{"formula": "monoclinic Br", "sg": "P21/c, No. 14", "xc": "DD-r2SCANH", "computed minimum direct band gap [eV]": 2.162}